Calculated properties

crystal & symmetry & method & remark & magnetic moment [μB/atom] \\
\hline
Ba₄GaSn₃ & Pmm2, orthorhombic & r2SCAN & the magnetic order is undecided & 0.1 \\
SmBS₃ & Pna2₁, orthorhombic & r2SCAN & 4f moments left out & 0.0 \\
SrCu₃Se₃ & R-3, rhombohedral & r²SCAN+rVV10 & - & 0.0 \\
Mg₃Ag₆In & P2₁/m, monoclinic & r2SCAN & - & 0.0 \\
HoFe2Al & R-3m & r2SCAN & 4f moments left out & 0.0 \\
CsCuZrSe₃ & Cmcm, orthorhombic & r2SCAN & - & 0.0 \\
Ag₂HgGeTeS₃ & Cm, monoclinic & r²SCAN+rVV10 & - & 0.0 \\
SrRh₂P₂ & I4/mmm, tetragonal & r2SCAN & - & 0.0 \\
PbTi3O7 & P21/m & r2SCAN & - & 0.0 \\
Ca₃Al₂O₆ & R-3, rhombohedral & r²SCAN+rVV10 & - & 0.0 \\
CsBiZnTe3 & Cmcm & r²SCAN+rVV10 & - & 0.0 \\
Pd₂AsSe & P2₁/c, monoclinic & r2SCAN & - & 0.0 \\
Ba3Ti3O8 & C2/m & r2SCAN & the magnetic order is undecided & 0.1 \\
Sc₃ZrN₄ & Pm-3m, cubic & r2SCAN & - & 0.0 \\
TiP-type HfAs & P63/mmc & rev-vdW-DF2 & - & 0.0 \\
KBaGa & P-3m1, trigonal & r2SCAN & the magnetic order is undecided & 0.1 \\
Al₂Se & P-3m1, trigonal & r²SCAN+rVV10 & - & 0.0 \\
ZnSc₂S₄ & Fd-3m, cubic & r2SCAN & - & 0.0 \\
MoTeSe & P-3m1, trigonal & HSE06+D3 & - & 0.0 \\
Bi₂W₂O₉ & Pbcn, orthorhombic & r²SCANh & - & 0.0 \\
LaAg₂Sb₂ & P4/nmm, tetragonal & r²SCAN+rVV10 & - & 0.0 \\
RbMoO(PO₄)Cl & P4/nmm, tetragonal & r²SCAN+U & - & 0.0 \\
RuPSe & P2₁/c, monoclinic & r2SCAN & - & 0.0 \\
Ag2ZnSiS4 & I-4 & r2SCAN & - & 0.0 \\
Cu₅GeP & P4/mmm, tetragonal & r2SCAN & - & 0.0 \\
TiTe5 & Cmcm & r²SCAN+D4 & - & 0.0 \\
Hf₂Sn & P6₃/mmc, hexagonal & r2SCAN & - & 0.0 \\
Sr₃Ga₂O₆ & R-3m, rhombohedral & r2SCAN & - & 0.0 \\
LiMg₂GaSe₄ & Pmn2₁, orthorhombic & r²SCAN+rVV10 & - & 0.0 \\
CaCu₄P₂ & R-3m, rhombohedral & r2SCAN & - & 0.0 \\
Dy₃Co₂Ge₄ & C2/m, monoclinic & r2SCAN & 4f moments left out & 0.0 \\
CuV(PO₄)₂ & P-1, triclinic & r²SCAN+U & - & 0.0 \\